Computed values

SiC [P6_3mc], 4H, compression ∥ [0001], uniaxial stress condition by DFT-r2SCAN => interatomic distance of the most elongated Si-C neighbor pair at 10% strain in compression 1.858 angstrom, interatomic distance of the most elongated Si-C neighbor pair at 12% strain in compression 1.855 angstrom, interatomic distance of the most elongated Si-C neighbor pair at 14% strain in compression 1.853 angstrom, interatomic distance of the most elongated Si-C neighbor pair at 16% strain in compression 1.853 angstrom, interatomic distance of the most elongated Si-C neighbor pair at 18% strain in compression 1.855 angstrom, interatomic distance of the most elongated Si-C neighbor pair at 20% strain in compression 1.861 angstrom